Simulation summary

- tetragonal CuNiTeO6 (P4_2nm): r2SCAN+U magnetic moment per atom 0.1 μ_B/atom